{"formula": "Lu1 O3 Y1", "sg": "P6₃/mmc", "xc": "r²SCAN0", "net magnetic moment [μB per atom]": 0.00}
{"formula": "Gd3Ni2Si2N3", "sg": "I4/mmm", "xc": "r2SCAN", "remark": "the magnetic order is undecided", "net magnetic moment [μB per atom]": 0.00}
{"formula": "Bi2 In2 Sn1", "sg": "C2/m", "xc": "r²SCAN+rVV10", "net magnetic moment [μB per atom]": 0.00}
{"formula": "Cu2 Se2 Si1 Te2 Zn1", "sg": "P1", "xc": "HSE06+D3", "net magnetic moment [μB per atom]": 0.00}
{"formula": "Ag16 As1 O32 Si7 Zn8", "sg": "P1", "xc": "r2SCAN", "net magnetic moment [μB per atom]": 0.00}
{"formula": "Co1 Nb4 Te4", "sg": "Pbam", "xc": "r²SCAN+rVV10", "net magnetic moment [μB per atom]": 0.00}
{"formula": "Sb2 Sn1 Sr1", "sg": "R3̄m", "xc": "r²SCAN+rVV10", "net magnetic moment [μB per atom]": 0.00}
{"formula": "BiInTe", "sg": "Pnma", "xc": "r²SCANh", "net magnetic moment [μB per atom]": 0.00}
{"formula": "Bi5 Cu4 S10", "sg": "C2/m", "xc": "r2SCAN", "net magnetic moment [μB per atom]": 0.00}
{"formula": "Pt1 Rh36 Sn23", "sg": "R3", "xc": "r2SCAN", "net magnetic moment [μB per atom]": 0.00}
{"formula": "O8 Ta2 V1 Zn2", "sg": "C2/c", "xc": "HSE06", "net magnetic moment [μB per atom]": 0.00}
{"formula": "Er5Au2Bi", "sg": "I4/mcm", "xc": "r²SCAN+rVV10", "remark": "4f moments left out", "net magnetic moment [μB per atom]": 0.00}